First-principles data

r2SCAN run on orthorhombic Pt5Cu2Au (#55) finished: N_5d(E_F) of Pt in states/(eV·Pt atom) = 1.05, N_3d(E_F) of Cu in states/(eV·Cu atom) = 0.28, N_5d(E_F) of Au in states/(eV·Au atom) = 0.42
r2SCAN run on YPd4Au (F-43m) finished: N_4d(E_F) of Y in states/(eV·Y atom) = 0.37, N_4d(E_F) of Pd in states/(eV·Pd atom) = 0.51, N_5d(E_F) of Au in states/(eV·Au atom) = 0.065
r2SCAN run on monoclinic Ba4PdSn (#15) finished: N_5d(E_F) of Ba in states/(eV·Ba atom) = 0.71, N_4d(E_F) of Pd in states/(eV·Pd atom) = 0.048, N_5s(E_F) of Sn in states/(eV·Sn atom) = 0.016, N_5p(E_F) of Sn in states/(eV·Sn atom) = 0.31
r2SCAN run on rhombohedral Li8Hg3 (#166) finished: N_5d(E_F) of Hg in states/(eV·Hg atom) = 0.010
r2SCAN run on tetragonal Hf4Ni3As8 (#115) finished: N_5d(E_F) of Hf in states/(eV·Hf atom) = 0.26, N_3d(E_F) of Ni in states/(eV·Ni atom) = 0.33, N_4s(E_F) of As in states/(eV·As atom) = 0.025, N_4p(E_F) of As in states/(eV·As atom) = 0.19
r2SCAN run on monoclinic Mg2TiPd8 (#12) finished: N_3d(E_F) of Ti in states/(eV·Ti atom) = 1.40, N_4d(E_F) of Pd in states/(eV·Pd atom) = 0.30
r2SCAN run on hexagonal Ti4AgC3 (#194) finished: N_3d(E_F) of Ti in states/(eV·Ti atom) = 0.69, N_4d(E_F) of Ag in states/(eV·Ag atom) = 0.058, N_2p(E_F) of C in states/(eV·C atom) = 0.068
r2SCAN run on orthorhombic CaNbO3 (#62) finished: N_3d(E_F) of Ca in states/(eV·Ca atom) = 0.067, N_4d(E_F) of Nb in states/(eV·Nb atom) = 1.34, N_2p(E_F) of O in states/(eV·O atom) = 0.075
r2SCAN run on Y4Pd3Si (Pmm2) finished: N_4d(E_F) of Y in states/(eV·Y atom) = 0.81, N_4d(E_F) of Pd in states/(eV·Pd atom) = 0.11, N_3p(E_F) of Si in states/(eV·Si atom) = 0.47
r2SCAN run on hexagonal ScAgAl (#189) finished: N_3d(E_F) of Sc in states/(eV·Sc atom) = 0.58, N_4d(E_F) of Ag in states/(eV·Ag atom) = 0.049, N_3p(E_F) of Al in states/(eV·Al atom) = 0.18
r2SCAN run on rhombohedral Y3RhPt8 (#160) finished: N_4d(E_F) of Y in states/(eV·Y atom) = 0.60, N_4d(E_F) of Rh in states/(eV·Rh atom) = 1.37, N_5d(E_F) of Pt in states/(eV·Pt atom) = 0.49
r2SCAN run on cubic IrPt7 (#225) finished: N_5d(E_F) of Ir in states/(eV·Ir atom) = 1.93, N_5d(E_F) of Pt in states/(eV·Pt atom) = 1.71
r2SCAN run on hexagonal MgRhSn (#189) finished: N_4d(E_F) of Rh in states/(eV·Rh atom) = 0.52, N_5s(E_F) of Sn in states/(eV·Sn atom) = 0.066, N_5p(E_F) of Sn in states/(eV·Sn atom) = 0.44
r2SCAN run on Th3P4-type Gd3S4 finished: N_5d(E_F) of Gd in states/(eV·Gd atom) = 1.12, N_4f(E_F) of Gd in states/(eV·Gd atom) = 0.57, N_3p(E_F) of S in states/(eV·S atom) = 0.094
r2SCAN run on orthorhombic ordered Sr0.5Ca1.5Ga (#26) finished: N_4d(E_F) of Sr in states/(eV·Sr atom) = 0.57, N_3d(E_F) of Ca in states/(eV·Ca atom) = 0.44, N_4s(E_F) of Ga in states/(eV·Ga atom) = 0.007, N_4p(E_F) of Ga in states/(eV·Ga atom) = 1.24
r2SCAN run on tetragonal ScTiCo2 (#123) finished: N_3d(E_F) of Sc in states/(eV·Sc atom) = 0.25, N_3d(E_F) of Ti in states/(eV·Ti atom) = 0.59, N_3d(E_F) of Co in states/(eV·Co atom) = 0.15